First-principles data

NiSi(010) (clean surface, Pnma indexing, b = shortest axis), surface Ni atom (bonded to 4 Si, and to Cl and W of the adsorbate; 0.3 Å above the adsorbate-free surface's top heavy atom) beside reacted WCl5 (split into Cl4W (on Ni and Si) and Cl (on Si)), adsorption density 0.89 nm⁻² by RPBE ΔSCF on r²SCAN+rVV10 geometries (remark: its lab check passed, but had no case like this; the thin slab distorts; the surface is metastable, as it has a lower form; its calibration, in a metal, may not carry over; other products may be lower) => Ni 2p3/2 binding energy (referenced to the Fermi level, calibrated to one measured line) 852.98 eV